Simulation summary

Compound, Space group, Theory, Total magnetic moment per atom [Bohr magnetons per atom], lab value
antiperovskite Fe3NiN, -, DFT-PBE, 1.59, saturation moment per atom 1.44 μB
Pb(AsF6)F, C2/m, r²SCAN+rVV10, 0.00, -
tetragonal Tl2BaF4, No. 139, DFT-PBE, 0.00, -
orthorhombic LiLaFeTe3, No. 63, DFT (r2SCAN), 0.00, -